Calculated properties

HSE06-D3(BJ) gives the band of the bend of OH bonded to Hf and Si (mixed with the Si-O stretch of O bonded to Hf and Si; 2 modes per cell) at the reacting site after the step O-HfBr3* + NH3 → O-HfBr2(NH2)* + HBr (earlier: HfBr4 binds at O-H and loses Br as HBr) on OH-terminated α-cristobalite SiO2(101) with 4.9 single Si-OH groups per nm² (1.6 nm² cell) (remark: such values missed their lab check in r2SCAN+rVV10; the product may have lower forms) an intensity-weighted average harmonic wavenumber of 1049 cm^-1. RPBE ΔSCF on r2SCAN+rVV10 geometries predicts that an N atom (in H3N2; bonded to 2 H and N, and to Ag of the surface) of the adsorbed product of the step N2H4 → NHNH2* + H* (N2H4 dissociates at a bond to H) on uncovered (111) face of silver (coverage 0.87 per nm²) (remark: not checked against measurements; the product may have lower forms) has a work-function-corrected N 1s BE shift (adsorbate-free surface Φ added) relative to N bonded to 2 H and N in gas-phase N2H4 of -1.80 eV. RPBE//rev-vdW-DF2 gives the reaction Ir(cod)(Cp)* + H* → Ir(cod)* + CpH* on Ir(211) (cod: 1,5-cyclooctadiene) (remark: an adsorbate's ring lies on the surface, and has nearly left its metal; the saddle is only one stage's, and another may be higher; the barrier may be far too high, as the path may not begin at the reactant's lowest pose; DFT didn't follow the whole path) an Ea relative to separately adsorbed reactants of 2.69 eV. ωB97M-V//ωB97X-D3(BJ) predicts that the gas-phase ion-pair formation e⁻ + TeMe(OtBu) → TeMe⁻ + OtBu⁺ (rearranged) + e⁻ (remark: not checked against measurements) has a thermochemical threshold Eth(0 K) of 6.36 eV.